{"formula": "ZnGa2S4", "sg": "P-3m1", "xc": "Boltzmann equation in r2SCAN+rVV10", "mean fractional phonon linewidth ⟨Γ/ω⟩ at T = 300 K from vdW-corrected r²SCAN [%]": 9.9}
{"formula": "Ag2CdSnSeS3", "sg": "Cm, no. 8", "xc": "Boltzmann equation in r2SCAN+rVV10", "mean fractional phonon linewidth ⟨Γ/ω⟩ at T = 300 K from vdW-corrected r²SCAN [%]": 8.7}
{"formula": "HgIn4Te3", "sg": "C2/m, no. 12", "case": "temperature: 300", "xc": "Boltzmann equation in r2SCAN+rVV10", "mean fractional phonon linewidth ⟨Γ/ω⟩ at T = 300 K from vdW-corrected r²SCAN [%]": 11.9}
{"formula": "Gd2Ni2Cl", "sg": "P6_3/mmc, no. 194", "case": "temperature: 300", "xc": "Boltzmann equation in r2SCAN+rVV10", "mean fractional phonon linewidth ⟨Γ/ω⟩ at T = 300 K from vdW-corrected r²SCAN [%]": 3.9, "off-diagonal share of the phonon thermal conductivity at 300 K (r2SCAN including dispersion interactions) [%]": 5.89}
{"formula": "Cu2AlS3", "sg": "Cc, no. 9", "xc": "Boltzmann equation in r2SCAN+rVV10", "mean fractional phonon linewidth ⟨Γ/ω⟩ at T = 300 K from vdW-corrected r²SCAN [%]": 2.0}
{"formula": "Ag2HgSiTe2Se2", "sg": "C2, no. 5", "xc": "Boltzmann equation in r2SCAN+rVV10", "mean fractional phonon linewidth ⟨Γ/ω⟩ at T = 300 K from vdW-corrected r²SCAN [%]": 13.1}
{"formula": "In2Te", "sg": "P-3m1, no. 164", "xc": "Boltzmann equation in r2SCAN+rVV10", "mean fractional phonon linewidth ⟨Γ/ω⟩ at T = 300 K from vdW-corrected r²SCAN [%]": 6.5}
{"formula": "Ag2CdSnSe3S", "sg": "Pc, no. 7", "case": "temperature: 300", "xc": "Boltzmann equation in r2SCAN+rVV10", "mean fractional phonon linewidth ⟨Γ/ω⟩ at T = 300 K from vdW-corrected r²SCAN [%]": 9.5}
{"formula": "anti-Ruddlesden–Popper Ca4As2O", "sg": "I4/mmm, no. 139", "xc": "Boltzmann equation in r2SCAN+rVV10", "mean fractional phonon linewidth ⟨Γ/ω⟩ at T = 300 K from vdW-corrected r²SCAN [%]": 8.1}
{"formula": "Sr4As2O", "sg": "I4/mmm, no. 139", "xc": "Boltzmann equation in r2SCAN+rVV10", "mean fractional phonon linewidth ⟨Γ/ω⟩ at T = 300 K from vdW-corrected r²SCAN [%]": 36.8}
{"formula": "NaMnCl4", "sg": "P2/c, no. 13", "case": "temperature: 300", "xc": "Boltzmann equation in r2SCAN+rVV10", "mean fractional phonon linewidth ⟨Γ/ω⟩ at T = 300 K from vdW-corrected r²SCAN [%]": 7.6, "wave-like tunneling fraction of the lattice thermal conductivity at 300 K from the Boltzmann transport equation with r2SCAN [%]": 32.80}
{"formula": "CsCu3TiSe4", "sg": "P2, no. 3", "case": "temperature: 300", "xc": "Boltzmann equation in r2SCAN+rVV10", "mean fractional phonon linewidth ⟨Γ/ω⟩ at T = 300 K from vdW-corrected r²SCAN [%]": 10.5}
{"formula": "AgHg2InSe4", "sg": "I-42m, no. 121", "case": "temperature: 300", "xc": "Boltzmann equation in r2SCAN+rVV10", "mean fractional phonon linewidth ⟨Γ/ω⟩ at T = 300 K from vdW-corrected r²SCAN [%]": 9.8}
{"formula": "CdZnPb2As4", "sg": "I-4, no. 82", "xc": "Boltzmann equation in r2SCAN+rVV10", "mean fractional phonon linewidth ⟨Γ/ω⟩ at T = 300 K from vdW-corrected r²SCAN [%]": 1.0}
{"formula": "In2TeS5", "sg": "P1, no. 1", "xc": "Boltzmann equation in r2SCAN+rVV10", "mean fractional phonon linewidth ⟨Γ/ω⟩ at T = 300 K from vdW-corrected r²SCAN [%]": 9.6}